Computed values

* orthorhombic ZnAl2SiN4 (No. 26): DFT-r2SCAN computed direct band gap 4.39 eV
* monoclinic SnGeTe2 (No. 11): r2SCAN+rVV10 computed direct band gap 0.55 eV
* monoclinic LiAlSi2N4 (No. 7): DFT-HSE06 computed direct band gap 6.34 eV, mass density 3.14 g/cm^3, energy above the lowest-energy combination of other phases 1 meV atom⁻¹
* trigonal CaI2 (No. 164): DFT-HSE06 computed direct band gap 5.20 eV, computed electronic band gap E_g with SOC included 4.24 eV; vs measured: band gap 6.0 eV
* Cs2ScCuP2 (P-4m2): DFT-HSE06 computed direct band gap 1.76 eV, computed electronic band gap E_g with SOC included 1.75 eV
* triclinic Li8Al2S7 (No. 2): DFT-HSE06 computed direct band gap 4.51 eV
* rock-salt MgSe (No. 225): DFT-HSE06 computed direct band gap 3.61 eV, computed electronic band gap E_g with SOC included 2.53 eV; vs measured: MgSe (zinc blende, F-43m): band gap 4.05 eV (300 K)
* Zr2O3Se (P21): DFT-HSE06 computed direct band gap 3.78 eV, computed electronic band gap E_g with SOC included 3.56 eV